Formula  Symmetry  Case  Theory  Remark  Result
W2N  I41/amd  Cd migration by the interstitial mechanism  r²SCAN  -  Bader charge of Cd (at the transition state) 0.08 e; magnetic moment of Cd (at the transition state) 0 μB; relaxation volume (at the transition state) 29.3 Å³; shortest Cd-W distance (at the transition state) 2.37 Å; shortest Cd-N distance (at the transition state) 2.38 Å
zinc-blende CdTe  F-43m  In on Cd's site next to a vacancy of Te, charge +1, atom: Cd with 3 Te at 2.76 to 2.77 Å, 3.5 Å from the defect  r²SCAN  -  Bader charge of Cd (ground state) 0.57 e; change in the Bader charge of Cd (from the perfect crystal) -0.03 e
HfN  Fm-3m  Cd migration by the vacancy mechanism, on Hf's site, paired with a vacancy of Hf  r²SCAN  -  Bader charge of Cd (at the transition state) 0.94 e; magnetic moment of Cd (at the transition state) 0 μB; relaxation volume (at the transition state) 7.7 Å³; shortest Cd-N distance (at the transition state) 2.18 Å; shortest Cd-Hf distance (at the transition state) 2.64 Å
Ta  Im-3m  Cd migration by the vacancy mechanism, on Ta's site, paired with a vacancy of Ta  r²SCAN  -  Bader charge of Cd (in the lowest state) -0.85 e; magnetic moment of Cd (in the lowest state) 0 μB; relaxation volume (in the lowest state) -5.8 Å³; shortest Cd-Ta distance (in the lowest state) 2.93 Å
TaN  P-6m2  Cd migration by the vacancy mechanism, on N's site, paired with a vacancy of N  r²SCAN  a structure wasn't relaxed in its final electronic state  Bader charge of Cd (in the lowest state) -0.55 e; magnetic moment of Cd (in the lowest state) 0.08 μB; relaxation volume (in the lowest state) 17.9 Å³; shortest Cd-Ta distance (in the lowest state) 2.40 Å; shortest Cd-N distance (in the lowest state) 2.65 Å
individual Cd atom on a free-standing 1H-MoSe₂ monolayer in which O occupies one Se site of the upper Se plane  -  adatom binding site reached from the lower side  r2SCAN+rVV10  -  Bader charge of Cd 0.08 e; Hirshfeld moment of Cd 0.00 μB; net spin moment 0.0 μB; shortest Cd-Se distance 3.45 Å
individual Cd atom on a free-standing 1H-WSe₂ monolayer in which O occupies one Se site of the upper Se plane  -  adsorption from the upper side, relaxed  r2SCAN+rVV10  -  Bader charge of Cd 0.16 e; Hirshfeld moment of Cd 0.00 μB; net spin moment 0.0 μB; shortest Cd-O distance 2.65 Å
Ti₂AlC  No. 194  vacancy-mediated Cd diffusion, occupying the Al lattice site, associated with a missing Al atom  r²SCAN  -  Bader charge of Cd (in the lowest state) -1.12 e; magnetic moment of Cd (in the lowest state) 0 μB; relaxation volume (in the lowest state) 4.2 Å³; shortest Cd-Ti distance (in the lowest state) 2.89 Å; shortest Cd-Al distance (in the lowest state) 3.09 Å
single interstitial Cd atom in a-Si₃N₄  -  charge state 0, averaged over cells  r²SCAN  a learned potential made the glass; the guest binds to a flaw of the glass in some cells  Bader charge of Cd (at the start of migration) 0.91 e; net spin moment (at the start of migration) 0.0 μB; distance from Cd to its nearest atom (at the start of migration) 2.22 Å; strain energy of the glass (at the start of migration) 3.96 eV
Ti₂AlN  No. 194  vacancy-mediated Cd diffusion, occupying the Al lattice site, associated with a missing Al atom  r²SCAN  -  Bader charge of Cd (in the lowest state) -1.19 e; magnetic moment of Cd (in the lowest state) 0.01 μB; relaxation volume (in the lowest state) 4.8 Å³; shortest Cd-Ti distance (in the lowest state) 2.84 Å; shortest Cd-Al distance (in the lowest state) 2.95 Å